{"compound": "Zr3Ag2In4", "space_group": "#12", "method": "r2SCAN meta-GGA", "average volume of zirconium atoms by Bader partitioning [Å^3]": 17.8, "average volume of silver atoms by Bader partitioning [Å^3]": 21.7, "average volume of indium atoms by Bader partitioning [Å^3]": 23.3}